ZrTeSeCl$_2$ (Cm, no. 8) by r²SCAN+D3(BJ) → ΔH$_f$ -1.47 eV/atom
Ba5Au2O8 (I4/mmm) by r²SCAN+rVV10 → ΔH$_f$ -2.19 eV/atom
In7SnPb (P312) by HSE06 → ΔH$_f$ 0.02 eV/atom
ordered In$_{0.6}$Al$_{0.4}$P$_{0.4}$Sb$_{0.6}$ (R3m, no. 160) by LDA → ΔH$_f$ -0.12 eV/atom
HgInBr (F$\bar{4}$3m, no. 216) by SevenNet-l3i5 (machine-learned potential) → ΔH$_f$ -0.34 eV/atom
YScIn$_2$N$_4$ (I4/mmm, no. 139) by LDA → ΔH$_f$ -1.05 eV/atom
TiMoC (Cm, no. 8) by HSE06 (remark: doubtful: it includes the strain energy of another functional's geometry) → ΔH$_f$ -0.56 eV/atom
ordered Ta$_{0.5}$Nb$_{0.5}$N (P$\bar{6}$2m, no. 189) by MS2 (remark: doubtful: it includes the strain energy of another functional's geometry) → ΔH$_f$ -1.23 eV/atom
Ba$_2$MgS$_2$Br$_2$ (I4/mmm, no. 139) by PBEsol → ΔH$_f$ -2.06 eV/atom
AuCu (I41/amd) by OFR2 (remark: doubtful: it includes the strain energy of another functional's geometry) → ΔH$_f$ -0.03 eV/atom; vs expt.: AuCu (phase not stated): formation enthalpy = -4.46 kcal/mol, or -0.0967 eV/atom (298.15 K)
InGa$_4$As$_2$N$_2$Sb (Cm, no. 8) by PBEsol → ΔH$_f$ -0.12 eV/atom
InGaB2P4 (Amm2) by mBEEF → ΔH$_f$ -0.08 eV/atom
FeB (Cmcm, no. 63) by HSE06 (remark: doubtful) → ΔH$_f$ -0.14 eV/atom; vs expt.: FeB (orthorhombic, Pnma): formation enthalpy = -71.1 kJ/mol (298.15 K)
PdAg (P-6m2) by r²SCAN → ΔH$_f$ -0.07 eV/atom
CrMn$_2$Ni (Fm$\bar{3}$m, no. 225) by PET-OMat-S (machine-learned potential) → ΔH$_f$ -0.02 eV/atom
ordered Sr$_{0.5}$Ca$_{0.5}$Te$_3$ (P$\bar{4}$, no. 81) by LDA → ΔH$_f$ -0.77 eV/atom
WRh$_2$Al (P4/mmm, no. 123) by r²SCAN+rVV10+SOC → ΔH$_f$ -0.63 eV/atom
BaSr$_3$AsSbBr$_2$ (Pm, no. 6) by r²SCAN → ΔH$_f$ -1.83 eV/atom
BaSr$_2$Sc$_4$O$_9$ (R$\bar{3}$m, no. 166) by r²SCAN → ΔH$_f$ -3.53 eV/atom
K4BeBi2 (R-3m) by WC → ΔH$_f$ -0.27 eV/atom
ScTiAg$_8$ (P4/m, no. 83) by WC → ΔH$_f$ -0.12 eV/atom
ordered Sr$_{0.5}$Ca$_{0.5}$AuSn (P$\bar{3}$m1, no. 164) by HSE06 → ΔH$_f$ -0.72 eV/atom
CaNi$_3$ZnAl (P2/m, no. 10) by PBEsol → ΔH$_f$ -0.35 eV/atom
KSeO$_2$H (P2$_1$/m, no. 11) by r²SCAN → ΔH$_f$ -0.96 eV/atom
LiCuHgSiS$_4$ (I$\bar{4}$, no. 82) by PET-MAD-S 1.6 (machine-learned potential) → ΔH$_f$ -0.77 eV/atom
ordered Ti$_{0.5}$Zr$_{0.5}$S$_{1.5}$Se$_{0.5}$ (Cm, no. 8) by optPBE-vdW → ΔH$_f$ -1.51 eV/atom
ordered Hf$_{1.5}$Ti$_{0.5}$CN (P4mm, no. 99) by HSE06 → ΔH$_f$ -1.43 eV/atom
Hf2ScN (P63/mmc) by r²SCAN → ΔH$_f$ -0.95 eV/atom
ordered Mo$_{0.5}$W$_{0.5}$Fe$_4$ (Cmmm, no. 65) by PET-OMat-S (machine-learned potential) → ΔH$_f$ 0.04 eV/atom
Li$_2$ZnIn$_2$Se$_4$S (Cm, no. 8) by LDA (remark: doubtful: it includes the strain energy of another functional's geometry) → ΔH$_f$ -0.83 eV/atom
CdPb$_3$Se$_3$Te (R3m, no. 160) by SevenNet-l3i5 (machine-learned potential) → ΔH$_f$ -0.44 eV/atom
Nb2V2GeSi (P4mm) by PBEsol → ΔH$_f$ -0.59 eV/atom